Task: estimate the r²SCAN result for RbReN2 (Cmce, orthorhombic).
Answer: bulk modulus 45 GPa

Task: estimate the PBE result for SrBe2N2 (I4/mcm, tetragonal).
Answer: bulk modulus 105 GPa